{"formula": "gaseous Ta(NtBu)(OH)3", "case": "name: (tert-butylimido)trihydroxotantalum", "xc": "B2GP-PLYP-D3(BJ)//ωB97X-D3(BJ)", "remark": "not checked against measurements", "IP_vert [eV]": 9.14, "AIE [eV]": 8.22}
{"formula": "an isolated pair of neutral He and V atoms", "case": "lowest electronic state found, the interaction energy over the bare nuclei's repulsion", "xc": "scalar-relativistic r2SCAN", "remark": "not checked against measurements; r2SCAN's free V atom has a configuration that isn't the lowest in CCSD(T)", "ratio of the interatomic potential to the unscreened nuclear Coulomb repulsion at 0.45 Å": 0.118, "ratio of the interatomic potential to the unscreened nuclear Coulomb repulsion at 0.5 Å": 0.0973, "ratio of the interatomic potential to the unscreened nuclear Coulomb repulsion at 0.6 Å": 0.0690, "ratio of the interatomic potential to the unscreened nuclear Coulomb repulsion at 0.7 Å": 0.0506, "ratio of the interatomic potential to the unscreened nuclear Coulomb repulsion at 0.8 Å": 0.0373, "ratio of the interatomic potential to the unscreened nuclear Coulomb repulsion at 0.9 Å": 0.0271}
{"formula": "amorphous SiO₂ after drying, with 1.4 free OH/nm² and exposed, strained Si centers", "case": "C atom (bonded to 3 H and C; 0.9 Å above the adsorbate-free surface's top heavy atom) of intact adsorbed iPrOH, adsorbed at an areal density of 0.69/nm²", "xc": "r2SCAN+rVV10", "remark": "one small patch, and a learned potential made the glass; the surface is metastable, as it has a lower form; at best metastable, as a reacted form is lower", "interatomic distance between bonded C and H atoms [angstrom]": 1.09, "bond distance R(C–C) [angstrom]": 1.51}
{"formula": "gas-phase reaction Ga(vinyl)3 → Ga(vinyl)2 + vinyl", "xc": "PBE0-D3(BJ)", "Ga-C bond length to the leaving ligand in the reactant [angstrom]": 1.943, "Wiberg-Mayer bond order to the leaving group (total)": 0.89, "relaxed force constant of the cleaved bond, before cleavage [N/m]": 248, "Bader charge of the leaving ligand in the reactant [e]": -0.45, "vertical bond dissociation energy, electronic energy only [kJ/mol]": 383}
{"formula": "Si(100)-(2×1), with one Cl on each dimer atom", "case": "one impact of a neutral 15 eV Ar atom, incident along the normal, aimed at a point 0.1 Å from the middle of the widest gap between the top atoms, on a line that passes 1.90 Å from Si 1.2 Å below the top and 0.15 Å from Si 2.5 Å below the top, slab at 0 K, depths below the host's highest atom, negative above it", "xc": "r2SCAN molecular dynamics", "remark": "the total energy wasn't well conserved; one trajectory, not a mean", "E_kin of the projectile at 533.4 fs [eV]": 1.33}
{"formula": "Si(110)-H surface", "case": "reaction H* + H* → H2(g) (recombinative desorption) at two bonded surface atoms (Ge-H and Ge-H), 1.25 nm² simulation cell", "xc": "transition-state theory on HSE06-D3(BJ)//r2SCAN+rVV10", "remark": "r2SCAN+rVV10 missed its lab check on barriers; a higher saddle may lie on the way; other bonds change too; the surface rearranged as it relaxed", "log10 k (k in s⁻¹) at 400 °C": -4.5, "log10 k (k in s⁻¹) at 600 °C": -0.3, "log10 k (k in s⁻¹) at 800 °C": 2.4, "log10 k (k in s⁻¹) at 1000 °C": 4.2}
{"formula": "InGaZnO4", "sg": "P2/m", "case": "vacancy of Zn, Ga and Zn ordered in rows, charge +1, spin 1/2, about C1 symmetry, nucleus: In with 6 O at 2.09 to 2.37 Å, 2.37 Å from the atom with the most spin", "xc": "PBEsol on HSE06 geometries", "remark": "the state is in doubt", "¹¹⁵In nuclear quadrupole coupling constant [MHz]": 187, "Voronoi spin population of the atom [electrons]": 0.009}
{"formula": "anatase titanium dioxide", "sg": "I4₁/amd", "case": "zinc interstitial", "xc": "DD-RSH-CAM", "remark": "a lower state may be missing; this method missed its lab check on levels", "spectral width of the emission at T = 300 K (h⁺ capture, initial q = +1) [eV]": 0.72}
{"formula": "HfZrO4", "sg": "Pc", "case": "Fe on Hf's site, polar orthorhombic phase, Hf and Zr in alternate (001) planes, charge 0, spin 3, about C1 symmetry, nucleus: Fe with 6 O at 2.03 to 2.09 Å, part of the defect and with the most spin", "xc": "r2SCAN on HSE06 geometries", "remark": "transition-metal guests' couplings missed their lab check; a lower, rearranged state exists; the orbital term is left out, and may be large", "⁵⁷Fe isotropic HFC constant [MHz]": -14.6, "iron-57 axial hyperfine constant (A∥ − A_iso)/2 [MHz]": 0.10}
{"formula": "gaseous MnCp2", "case": "name: bis(cyclopentadienyl)manganese", "xc": "B2GP-PLYP-D3(BJ)//ωB97X-D3(BJ)", "remark": "not checked against measurements; a ground state's spin is unsure", "EA_vert [eV]": 0.87}
{"formula": "Al/Mo-terminated A15 Mo3Al(100) with a flat, clean surface", "case": "primitive surface cell", "xc": "DFT (r2SCAN)", "relative change of the spacing between the first and second atomic layers on relaxation [%]": -17.9}
{"formula": "aluminum nitride (AlN)", "sg": "P6₃mc", "case": "Si_Al at an (a+c)-type threading mixed dislocation, Burgers vector b = 1/3⟨11-23⟩, ξ ∥ [0001], glide plane (11̄00), most stable core structure found, defect spacing of 10.0 Å along the dislocation line", "xc": "HSE06 on r2SCAN geometries", "remark": "not checked against measurements", "equilibrium charge state q at the dislocation core for EF = E_VBM + Eg/2 [e]": 1, "most stable charge state in the bulk with the Fermi level at mid-gap [e]": 1, "Fermi level above the bulk VBM at which the defect at the core changes between charge states +1 and -1 [eV]": 3.52}
{"formula": "the gas-phase reaction Ru(cod)(CO)3 → Ru(cod)(CO)2 + CO", "case": "cod: 1,5-cyclooctadiene", "xc": "optB88-vdW//PBE0-D3(BJ)", "remark": "the same calculation in ωB97M-V missed its lab check", "ΔH_298K of reaction [kJ/mol]": 137.7}
{"formula": "C₆H₆ adlayer on the Mo/Si-terminated (110) surface of tetragonal MoSi₂", "case": "periodic surface cell of 1.61 square nanometres", "xc": "rev-vdW-DF2", "work function at a coverage of 0.6 per nm² [eV]": 4.13, "mean atoms-in-molecules (Bader) net charge per adsorbate at 0.6 per square nanometre [e]": -0.05, "work function at a coverage of 1.2 per nm² [eV]": 3.92, "mean atoms-in-molecules (Bader) net charge per adsorbate at 1.2 per square nanometre [e]": -0.07, "work function at a coverage of 1.9 per nm² [eV]": 3.79, "mean atoms-in-molecules (Bader) net charge per adsorbate at 1.9 per square nanometre [e]": -0.09}
{"formula": "RbGa₇", "sg": "R3̄m", "case": "cell and coordinates from the r²SCAN meta-GGA", "xc": "LAK", "areal ballistic conductance for transport normal to the (0001) plane [×10¹⁵ S/m²]": 0.0431, "areal ballistic conductance for transport normal to the (101̄0) plane [×10¹⁵ S/m²]": 0.167, "areal ballistic conductance for transport normal to the (112̄0) plane [×10¹⁵ S/m²]": 0.169, "areal ballistic conductance for transport normal to the (101̄1) plane [×10¹⁵ S/m²]": 0.163}
{"formula": "C₂H₄/α-Al₂O₃(0001) adsorption system, bare surface", "case": "molecular adsorbate, areal density 0.73 nm⁻²", "xc": "r2SCAN+rVV10", "deformation energy of the surface [eV]": 0.19, "ΔE_def of the adsorbate [eV]": 0.01, "interaction energy between the deformed adsorbate and the deformed surface [eV]": -1.11, "nonlocal dispersion contribution to the adsorption energy [eV]": -0.18, "change in zero-point energy upon adsorption [eV]": 0.06, "ω_max of the adsorbate (harmonic) [1/cm]": 3227}
{"formula": "the gas-phase dissociative electron attachment e⁻ + TiCl2(NH2)2 → TiCl(NH2)2 + Cl⁻", "xc": "PBE0-D3(BJ)//ωB97X-D3(BJ)", "remark": "not checked against measurements", "0 K thermochemical limit for the reaction [eV]": 0.68}
{"formula": "Si(001)-(2×1) with spectator H adatoms and a single As atom buried directly below the reaction site", "case": "reaction Cl* + H* → HCl(g) (recombinative desorption) at neighbouring atoms of two dimers in one row (Si-Cl and Si-H), 2.36 nm² simulation cell", "xc": "transition-state theory on RPBE//r2SCAN+rVV10", "remark": "r2SCAN+rVV10 missed its lab check on barriers; the products lie above the transition state", "log10 k (k in s⁻¹) at 400 °C": 0.4, "log10 k (k in s⁻¹) at 600 °C": 3.3, "log10 k (k in s⁻¹) at 800 °C": 5.2, "log10 k (k in s⁻¹) at 1000 °C": 6.5}
{"formula": "oxygen vacancy (V_O) close to the interface between amorphous Al₂O₃ and amorphous InGaZnO₄", "case": "distance to interface 2 = 2.5 Å, in a-InGaZnO₄, nearest neighbors 1 × Ga, 2 × In, 1 × Zn", "xc": "TASK", "remark": "one site in one model; a metastable level in HSE06; the glass itself may hold the carrier; a nearby site is lower; a lower state of another sort isn't counted; a lower structure may be missing; the same calculation in HSE06 missed its lab check", "thermodynamic transition level ε(+2/+1) relative to the valence band maximum of amorphous InGaZnO₄ [eV]": 2.40}
{"formula": "amorphous form of Ga₂O₃", "case": "O atom (bonded to 3 Ga; 2.90 Å from the defect) at an O vacancy holding two H (charge +2; as one H on metal and a hydroxyl; the missing O was bonded to 3 Ga; nearest metals Ga at 1.8 Å, Ga at 1.8 Å, Ga at 2.6 Å, Ga at 3.1 Å and Ga at 3.5 Å)", "xc": "HSE06 on r2SCAN geometries", "remark": "such values missed their lab check; a learned potential made the glass", "¹⁷O quadrupolar coupling constant C_Q [MHz]": 6.13}
{"formula": "isolated Xe⁰–Hf⁰ atom pair", "case": "zero of energy at infinitely separated atoms, lowest electronic state obtained", "xc": "scalar-relativistic MP2", "remark": "not checked against measurements; lacks spin-orbit coupling, which matters here", "energy relative to the separated atoms at R = 3.25 Å [eV]": 0.152, "energy relative to the separated atoms at R = 3.5 Å [eV]": 0.077}
{"formula": "anatase TiO2 with 1 Ga for Ti and 1 Cl for O in 16 formula units", "case": "lowest arrangement found, stress-free, space group P1", "xc": "HSE06 on r2SCAN+rVV10 geometries", "remark": "not checked against measurements", "theoretical band gap Eg [eV]": 3.7}
{"formula": "amorphous Al₂O₃/bixbyite In₂O₃(001) heterostructure containing a near-interface N_O center with extra H", "case": "2.5 Å from interface 1, on the bixbyite In₂O₃ side", "xc": "HISS", "remark": "one site in one model; not checked against measurements", "binding energy of H relative to a free H atom (positive if bound), charge state 0 before and after binding [eV]": 4.30, "energy gain on capture of a neutral H atom from vacuum (Fermi level at the CBM of In₂O₃ in the bixbyite structure, positive if exothermic) [eV]": 3.25}
{"formula": "gaseous CrO2(NH2)2", "case": "name: diamidodioxochromium", "xc": "binary-encounter-Bethe (BEB) theory on Hartree-Fock orbitals with an ωB97M-V threshold", "remark": "not checked against measurements; its ionization threshold is unsure; Hartree-Fock's electronic state may differ from DFT's; a structure keeps a stray imaginary mode", "maximum of the total ionization cross section σ_ion(E) for electron collisions [Å²]": 10.3, "E(σ_max) for electron-impact ionization [eV]": 93}
{"formula": "the gas-phase reaction SiCl3(StBu) → SiCl3(SH) + Me2C=CH2", "xc": "ωB97M-V//PBE0-D3(BJ)", "remark": "not checked against measurements", "ΔH_298K for the reaction [kJ/mol]": 77.4, "ΔG_rxn at 298 K and 1 bar [kJ/mol]": 21, "ΔG_rxn at 500 K and 1 bar [kJ/mol]": -19, "ΔG_rxn at 700 K and 1 bar [kJ/mol]": -59}
{"formula": "cubic indium phosphide", "sg": "F4̄3m", "case": "germanium on the phosphorus site", "xc": "DD-RSH-CAM", "remark": "this method missed its lab check", "transition level ε(0/1-) measured from the VBM [eV]": 0.46, "transition level ε(0/1-) measured down from the CBM [eV]": 0.99, "expt.": "InP (F-43m): defect level above the valence band = 210 meV (for Ge, acceptor, P site); InP (zincblende, F-43m): defect level above the valence band = 210 meV, or 0.21 eV (for Ge, deep acceptor)"}
{"formula": "a free-standing (011) film of 8 cation layers cut from polar orthorhombic (Pca21) HfO2", "case": "polar axis c, with 4 H2O taken up on each face and 1 × (H⁺ taken off on the positive face and H⁺ added on the negative face) per 37 Å² cell", "xc": "r2SCAN+rVV10", "remark": "not checked against measurements; rough, as the bare film leaves this phase", "E_ads(H₂O) per cell vs. the bare slab (negative = favourable) [eV]": -10.404}
{"formula": "Cu(111) (clean) vs. a-SiO₂ (4.1 OH nm⁻²)", "case": "initial uptake of tetrakis(dimethylamido)titanium with no inhibitor, partial pressure of the precursor: 10 Pa", "xc": "transition-state theory on r2SCAN+rVV10 (no better than guessing on published processes)", "remark": "this method missed its lab check on sticking probabilities; first steps on ideal surfaces, not a film's selectivity; one patch of a glass that a learned potential made; the slab has a lower form; this approach missed its lab check on selectivity; uptake on Cu(111) may be too high; uptake on SiO2 may be too high", "log10[uptake rate on Cu(111) / uptake rate on SiO₂] at 150 °C": -0.6, "log10[uptake rate on Cu(111) / uptake rate on SiO₂] at 250 °C": -2.0, "log10[uptake rate on Cu(111) / uptake rate on SiO₂] at 350 °C": -2.3}
{"formula": "C at the grain boundary of a Σ5 (001) twist bicrystal of fcc Rh", "case": "interstitial solute, N/A = 2.77 nm⁻²", "xc": "LAK + Landauer transport", "remark": "the same calculation in r2SCAN missed its lab check on pure metals' clean boundaries; may not be converged", "solute-induced increase in specific grain boundary resistance [fΩ m²]": 0.064, "specific resistance [fΩ m²]": 0.439, "mean electron reflectivity [%]": 51.3, "areal Landauer conductance [×10¹⁵ S/m²]": 1.168}
{"formula": "cleavage of the GeCl₂Br–Cl bond in gas-phase GeCl₃Br", "xc": "ωB97M-V//ωB97X-D3(BJ)", "remark": "not checked against measurements", "0 K bond dissociation energy [eV]": 3.72}
{"formula": "polar orthorhombic (space group No. 29) Hf₀.₅Zr₀.₅O₂ co-substituted with Al (6.25% of cation sites) and Sc (6.25% of cation sites) plus compensating O-site vacancies (3.12% of O sites)", "case": "zero stress, single Hf₁₄Zr₁₄Al₂Sc₂O₆₂ SQS, single domain, axis 1 ∥ long axis, axis 3 ∥ P (fluorite reference)", "xc": "r2SCAN+rVV10", "remark": "not checked against measurements; a more distorted form of the stress-free polar phase is lower; uncertain, as one strain is very soft", "d33 [pm/V]": -5.2, "d31 [pm/V]": -5.6, "d32 [pm/V]": -2.5, "d15 [pm/V]": -10.2, "d24 [pm/V]": 16.3}
{"formula": "molybdenum adatoms on the (110) face of molybdenum", "case": "periodic surface cell of 1.12 square nanometres", "xc": "rev-vdW-DF2", "remark": "not checked against measurements; lies above a mixture of thinner and denser layers in rev-vdW-DF2", "ΔEf per adsorbate at 3.6 nm^-2 vs. Mo(s), mean [eV]": 0.69, "ΔEf per adsorbate at 5.3 nm^-2 vs. Mo(s), mean [eV]": 0.62, "ΔEf per adsorbate at 7.1 nm^-2 vs. Mo(s), mean [eV]": 0.44, "ΔEf per adsorbate at 8.9 nm^-2 vs. Mo(s), mean [eV]": 0.40, "ΔEf per adsorbate at 10.7 nm^-2 vs. Mo(s), mean [eV]": 0.26, "ΔEf per adsorbate at 12.5 nm^-2 vs. Mo(s), mean [eV]": 0.17}